Calculated properties

Na3EuF7 [Cm]
functional: DFT-r2SCAN
electron mass (at 7° from a): 10 m_e
electron mass (along b): 14 m_e
electron mass (at 7° from the normal to the ab plane): 21 m_e

Cd2Cs2PbSe4 [C2/m]
functional: r²SCAN+rVV10
electron mass (along b): 0.30 m_e
electron mass (at 10° from a): 0.49 m_e
electron mass (at 10° from the normal to the ab plane): 1.2 m_e

C17H16ClCuN3O2 [P21]
functional: r²SCAN+rVV10
electron mass (along a): 36 m_e

C6H16GeI2P2 [P-1]
functional: r²SCAN+rVV10
electron mass (at 16° from [101]): 0.53 m_e
electron mass (at 20° from [1−10]): 1.4 m_e
electron mass (at 29° from [11−1]): 3.1 m_e

H8IrLaLi2 [P-3]
functional: DFT-r2SCAN
electron mass (in the ab plane): 0.81 m_e
electron mass (along c): 0.55 m_e

O9SrV3 [C2221]
functional: DFT-r2SCAN
electron mass (along b): 5.2 m_e
electron mass (along a): 7.0 m_e
electron mass (along c): 7.8 m_e

C14H8Cl2 [P-1]
functional: r²SCAN+rVV10
electron mass (at 16° from the normal to the bc plane): 1.7 m_e
electron mass (at 8° from [1−11]): 3.1 m_e
electron mass (at 29° from [011]): 7.7 m_e

ordered Cs0.5Rb1.5S [P-4m2]
functional: r²SCAN+rVV10
electron mass (in the ab plane): 0.36 m_e
electron mass (along c): 0.37 m_e